Simulation summary

DFT (r2SCAN) gives ZrRhPdAl in F4̄3m a n(Zr 4d) per atom summed over filled states of 2.9, a zirconium 4d band centre (filled states only, Fermi level at zero) of -3.23 eV, a n(Rh 4d) per atom summed over filled states of 8.4, a rhodium 4d band centre (filled states only, Fermi level at zero) of -2.96 eV, a n(Pd 4d) per atom summed over filled states of 9.2 and a palladium 4d band centre (filled states only, Fermi level at zero) of -4.06 eV. DFT (r2SCAN) gives SmAuPb in P6₃/mmc a n(Sm 5d) per atom summed over filled states of 2.1, a samarium 5d band centre (filled states only, Fermi level at zero) of -2.38 eV, a n(Au 5d) per atom summed over filled states of 9.6, a gold 5d band centre (filled states only, Fermi level at zero) of -4.93 eV, a n(Pb 6s) per atom summed over filled states of 1.5 and a lead 6s band centre (filled states only, Fermi level at zero) of -9.25 eV. DFT (r2SCAN) predicts that Hf3TiO8 in P-1 has a n(Hf 5d) per atom summed over filled states of 1.7, a DOS-weighted average of E − E_VBM over occupied Hf 5d states of -3.43 eV, a n(Ti 3d) per atom summed over filled states of 1.9, a DOS-weighted average of E − E_VBM over occupied Ti 3d states of -3.17 eV, a n(O 2p) per atom summed over filled states of 4.9 and a DOS-weighted average of E − E_VBM over occupied O 2p states of -2.42 eV. DFT (r2SCAN) gives Ti3Al in Pm-3n a n(Ti 3d) per atom summed over filled states of 2.9, a titanium 3d band centre (filled states only, Fermi level at zero) of -1.24 eV, a n(Al 3p) per atom summed over filled states of 2.7 and an aluminum 3p band centre (filled states only, Fermi level at zero) of -2.30 eV. DFT (r2SCAN) gives La₂MgCoSn in P4/mmm a n(La 5d) per atom summed over filled states of 2.4, a lanthanum 5d band centre (filled states only, Fermi level at zero) of -1.99 eV, a n(La 4f) per atom summed over filled states of 0.2, a lanthanum 4f band centre (filled states only, Fermi level at zero) of -1.24 eV, a n(Co 3d) per atom summed over filled states of 8.1 and a cobalt 3d band centre (filled states only, Fermi level at zero) of -1.78 eV. DFT (r2SCAN) predicts that SrIrO₃ in C2/c has a n(Ir 5d) per atom summed over filled states of 6.7, an iridium 5d band centre (filled states only, Fermi level at zero) of -3.77 eV, a n(O 2p) per atom summed over filled states of 5.0 and an oxygen 2p band centre (filled states only, Fermi level at zero) of -4.27 eV. DFT (r2SCAN) gives La₂InN in Cmcm a n(In 5p) per atom summed over filled states of 2.0, an indium 5p band centre (filled states only, Fermi level at zero) of -1.83 eV, a n(N 2p) per atom summed over filled states of 3.9 and a nitrogen 2p band centre (filled states only, Fermi level at zero) of -3.09 eV. r2SCAN+U predicts that manganese carbonate in P2/c has a n(Mn 3d) per atom summed over filled states of 5.2, a DOS-weighted average of E − E_VBM over occupied Mn 3d states of -2.24 eV, a n(C 2p) per atom summed over filled states of 1.4, a DOS-weighted average of E − E_VBM over occupied C 2p states of -7.12 eV, a n(O 2p) per atom summed over filled states of 4.9 and a DOS-weighted average of E − E_VBM over occupied O 2p states of -4.32 eV.